ordered In0.4Al0.6N (space group C2, No. 5), Zn atom occupying an Al lattice site (site 1 of 2), 1 of 9 replaced by PBEsol -> calculated largest spacing between adjacent energy levels near the Fermi level 1.329 eV, calculated electronic gap between occupied and empty levels 0.000 eV
Ta3Cr, (110) film, about 9 Å thick, with W for the outermost Cr by vdW-DF-cx -> density of states N(E) averaged over approximately EF ± 0.2 eV 0.950 states/eV per atom
ZrPtZnIn, film, in (110) orientation,, thickness ~9 Å, Al replacing the outermost In atoms by HSE06 (remark: doubtful: the gap is so narrow that the bands may be crossed or inverted) -> calculated band gap 0.11 eV
CsScS2 (space group P6_3/mmc, No. 194), (11-20) surface, 7.7 Å thick film by HSE06 -> E_vac − E_VBM 4.69 eV
Ti5Nb3CN7 (space group Cm), W substituting for Nb (site 2 of 2), 1 in 6 by MACE-MPA-0 (machine-learned potential) -> substitution energy E_sub 1.49 eV
KAsF6 (space group C2/m, No. 12), (001) surface, 12.6 Å thick film by r2SCAN -> E_vac − E_CBM 3.51 eV
Hg5O4Cl2 (space group Ibam), neutral O interstitial, 44-atom cell by HSE06 -> calculated largest spacing between adjacent energy levels near the Fermi level 1.395 eV, calculated electronic gap between occupied and empty levels 1.395 eV
ordered CdS0.5Se0.5 (space group I-42d, No. 122), (110) surface, 8.4 Å thick film by PBEsol -> E_vac − E_VBM 5.85 eV
TiTaNb2N4 (space group P4mm, No. 99), neutral N vacancy (next to 1 Nb, 1 Ta and 4 Ti), 32-atom simulation cell by r2SCAN -> density of states N(E) averaged over approximately EF ± 0.4 eV 0.448 states/eV per atom
YPt2Al (space group P6_3/mmc, No. 194), (10-10) surface, 3.7 Å thick film by MVS -> density of states N(E) averaged over approximately EF ± 0.2 eV 0.563 states/eV per atom
MgLa2Sn9 (space group P4/mmm, No. 123), neutral Sn vacancy (site 1 of 4), 24-atom simulation cell by optB86b-vdW (remark: doubtful) -> density of states N(E) averaged over approximately EF ± 0.4 eV 0.578 states/eV per atom
Na2InBiI6 (space group R3), Si substituting for Bi, 1 in 4 by vdW-DF-C09 (remark: doubtful: it includes the strain energy of another functional's geometry) -> substitution energy E_sub 0.90 eV
Sr6S5Se (space group C2/m, No. 12) by PBEsol (remark: doubtful) -> electron effective mass m* 0.40 m_0
MgCo6Zn6 (space group Immm, No. 71), neutral Co vacancy (site 1 of 2), 26-atom simulation cell by r2SCAN -> density of states N(E) averaged over approximately EF ± 0.4 eV 0.506 states/eV per atom, spin polarization P close to the Fermi level -31.75 %, total spin magnetic moment of the cell 16.08 μ_B, largest local spin magnetic moment μ_spin 1.803 μ_B
Mn3Sn2, film, in (10-11) orientation,, film thickness ~9 Å by PBEsol (remark: not the ground state; doubtful) -> calculated band gap 0.00 eV
CaYPd6 (space group P4/mmm, No. 123), neutral Pd vacancy (next to 2 Ca, 8 Pd and 2 Y), 32-atom simulation cell by SCAN+rVV10 -> density of states N(E) averaged over approximately EF ± 0.4 eV 0.653 states/eV per atom
Pd3Sn (space group I4/mmm, No. 139), (100) surface, 8.1 Å thick film by rev-vdW-DF2 (remark: doubtful: it includes the strain energy of another functional's geometry) -> surface energy σ 1.56 J m-2
LaSnO, film, in (100) orientation,, thickness ≈ 10 Å, indices referred to the ordered cell, Gd substituted for the outermost La by HSE06 (remark: doubtful) -> density of states N(E) averaged over approximately EF ± 0.2 eV 0.176 states/eV per atom
HfPdAu2 (space group Pmmn), neutral Au vacancy, 32-atom cell, from the pure elements by PBEsol -> defect formation energy 1.82 eV
Mg3YCu8 (space group P1, No. 1), neutral Cu vacancy (site 3 of 4), 36-atom simulation cell by HSE06 -> density of states N(E) averaged over approximately EF ± 0.4 eV 0.376 states/eV per atom
KCN (space group Pmmn), (001) surface, 5.3 Å film by HSE06 -> E_vac − E_CBM 0.81 eV
La5Ir2Zn5 (space group C2/m, No. 12), (100) surface, 5.7 Å thick film by HSE12s -> calculated band gap 0.00 eV
Ti3RhPt2, (110) film, about 8 Å thick ({110} on the underlying tetragonal axes) by HSE06 -> work function Φ 4.32 eV
RbNdS2 (space group R-3m), (11-20) surface, 4.1 Å film by HSE06 -> calculated band gap 3.64 eV